DFT results

RhSbO4 (I41md, no. 109) by DFT-r2SCAN => 298 K rms displacement ⟨u_c²⟩^(1/2) of rhodium atoms 0.043 Å, √⟨u_⊥c²⟩ of Rh at 298 K 0.053 Å, 298 K rms displacement ⟨u_c²⟩^(1/2) of antimony atoms 0.045 Å, √⟨u_⊥c²⟩ of Sb at 298 K 0.055 Å, 298 K rms displacement ⟨u_c²⟩^(1/2) of oxygen atoms 0.059 Å, √⟨u_⊥c²⟩ of O at 298 K 0.088 Å
Fe3Co3Si2 (R3m) by DFT-r2SCAN => 298 K rms displacement ⟨u_c²⟩^(1/2) of iron atoms 0.056 Å, √⟨u_⊥c²⟩ of Fe at 298 K 0.056 Å, 298 K rms displacement ⟨u_c²⟩^(1/2) of cobalt atoms 0.058 Å, √⟨u_⊥c²⟩ of Co at 298 K 0.057 Å, 298 K rms displacement ⟨u_c²⟩^(1/2) of silicon atoms 0.063 Å, √⟨u_⊥c²⟩ of Si at 298 K 0.062 Å
SmCrS3 (Pnma, no. 62) by DFT-r2SCAN => RMS atomic displacement (Sm, a axis, 298 K) 0.088 Å, √⟨u_b²⟩ of Sm at 298 K 0.066 Å, 298 K rms displacement ⟨u_c²⟩^(1/2) of samarium atoms 0.080 Å, RMS atomic displacement (Cr, a axis, 298 K) 0.074 Å, √⟨u_b²⟩ of Cr at 298 K 0.071 Å, 298 K rms displacement ⟨u_c²⟩^(1/2) of chromium atoms 0.070 Å
Ca2HfSnN4 (P2/m, no. 10) by DFT-r2SCAN => RMS atomic displacement (Sn, a axis, 298 K) 0.063 Å, √⟨u_b²⟩ of Sn at 298 K 0.054 Å, 298 K rms displacement ⟨u_c²⟩^(1/2) of tin atoms 0.067 Å, RMS atomic displacement (N, a axis, 298 K) 0.068 Å, √⟨u_b²⟩ of N at 298 K 0.065 Å, 298 K rms displacement ⟨u_c²⟩^(1/2) of nitrogen atoms 0.067 Å
Zr3O (R-3c, no. 167) by DFT-r2SCAN => 298 K rms displacement ⟨u_c²⟩^(1/2) of zirconium atoms 0.066 Å, √⟨u_⊥c²⟩ of Zr at 298 K 0.067 Å, 298 K rms displacement ⟨u_c²⟩^(1/2) of oxygen atoms 0.070 Å, √⟨u_⊥c²⟩ of O at 298 K 0.072 Å
MgZn2TeO6 (C2/c, no. 15) by DFT-r2SCAN => RMS atomic displacement (Te, a axis, 298 K) 0.062 Å, √⟨u_b²⟩ of Te at 298 K 0.056 Å, 298 K rms displacement ⟨u_c²⟩^(1/2) of tellurium atoms 0.054 Å, RMS atomic displacement (O, a axis, 298 K) 0.085 Å, √⟨u_b²⟩ of O at 298 K 0.078 Å, 298 K rms displacement ⟨u_c²⟩^(1/2) of oxygen atoms 0.075 Å
Sr2CdAs2 (Cmc21) by r2SCAN+rVV10 => RMS atomic displacement (Sr, a axis, 298 K) 0.100 Å, √⟨u_b²⟩ of Sr at 298 K 0.109 Å, 298 K rms displacement ⟨u_c²⟩^(1/2) of strontium atoms 0.115 Å, RMS atomic displacement (Cd, a axis, 298 K) 0.095 Å, √⟨u_b²⟩ of Cd at 298 K 0.109 Å, 298 K rms displacement ⟨u_c²⟩^(1/2) of cadmium atoms 0.117 Å
AgCuSc2O4 (P-6m2, no. 187) by DFT-r2SCAN => 298 K rms displacement ⟨u_c²⟩^(1/2) of silver atoms 0.070 Å, √⟨u_⊥c²⟩ of Ag at 298 K 0.126 Å, 298 K rms displacement ⟨u_c²⟩^(1/2) of copper atoms 0.067 Å, √⟨u_⊥c²⟩ of Cu at 298 K 0.139 Å, 298 K rms displacement ⟨u_c²⟩^(1/2) of scandium atoms 0.091 Å, √⟨u_⊥c²⟩ of Sc at 298 K 0.065 Å
RbGaH2 (Pnma, no. 62) by DFT-r2SCAN => RMS atomic displacement (H, a axis, 298 K) 0.203 Å, √⟨u_b²⟩ of H at 298 K 0.207 Å, 298 K rms displacement ⟨u_c²⟩^(1/2) of hydrogen atoms 0.197 Å
D022 TaNi3 (I4/mmm) by DFT-r2SCAN => 298 K rms displacement ⟨u_c²⟩^(1/2) of tantalum atoms 0.056 Å, √⟨u_⊥c²⟩ of Ta at 298 K 0.054 Å, 298 K rms displacement ⟨u_c²⟩^(1/2) of nickel atoms 0.064 Å, √⟨u_⊥c²⟩ of Ni at 298 K 0.063 Å
InGeNbO6 (P42nm) by DFT-r2SCAN => 298 K rms displacement ⟨u_c²⟩^(1/2) of indium atoms 0.054 Å, √⟨u_⊥c²⟩ of In at 298 K 0.068 Å, 298 K rms displacement ⟨u_c²⟩^(1/2) of germanium atoms 0.052 Å, √⟨u_⊥c²⟩ of Ge at 298 K 0.060 Å, 298 K rms displacement ⟨u_c²⟩^(1/2) of niobium atoms 0.050 Å, √⟨u_⊥c²⟩ of Nb at 298 K 0.061 Å
Rb2MnU3O11 (R-3c, no. 167) by r2SCAN+U => 298 K rms displacement ⟨u_c²⟩^(1/2) of rubidium atoms 0.103 Å, √⟨u_⊥c²⟩ of Rb at 298 K 0.107 Å, 298 K rms displacement ⟨u_c²⟩^(1/2) of manganese atoms 0.081 Å, √⟨u_⊥c²⟩ of Mn at 298 K 0.090 Å, 298 K rms displacement ⟨u_c²⟩^(1/2) of uranium atoms 0.066 Å, √⟨u_⊥c²⟩ of U at 298 K 0.063 Å